Simulation summary

monoclinic Rb₂La₂PuO₆ (C2/m)
functional: r2SCAN+U
local magnetic moment on Pu: 3.55 μB

triclinic EuCoP₂O₇ (P-1)
functional: r2SCAN+U
local magnetic moment on Eu: 6.67 μB
local magnetic moment on Co: -2.51 μB

monoclinic MnFeNi₄ (C2/m)
functional: r2SCAN meta-GGA
local magnetic moment on Mn: 3.50 μB
local magnetic moment on Fe: 3.06 μB

monoclinic Pd₄Pt₃Au (C2/m)
functional: r2SCAN meta-GGA
local magnetic moment on Au: 0.05 μB

monoclinic CsNp₂Cl₆ (C2/m)
functional: r2SCAN+rVV10
local magnetic moment on Np: 3.91 μB

rhombohedral CsPuO₂ (R-3m)
functional: r2SCAN meta-GGA
local magnetic moment on Pu: 4.38 μB
local magnetic moment on O: -0.05 μB

trigonal HgNpSnCl₆ (P312)
functional: r2SCAN+rVV10
local magnetic moment on Np: 2.90 μB

FeCo4 (C2/m)
functional: r2SCAN meta-GGA
local magnetic moment on Fe: 2.92 μB